Simulation summary

Task: estimate the PBE result for a sheet of Sc3Sb5Te12.
Answer: calculated band gap 0.67 eV

Q: What does HSE03 give for SnGeSi4O12 (C2)?
A: The calculated band gap is 5.29 eV.

Q: What does r2SCAN+D3(BJ)-ATM give for the (10-10) surface of Cu2InAlO4 (P-3m1) (13.3 Å film)?
A: The calculated band gap is 0.63 eV.

Task: estimate the PBE result for Ta2C (P-31m).
Answer: calculated band gap 0.00 eV
Experiment gives Ta2C (hexagonal) a band gap of 0 eV (metallic, no gap).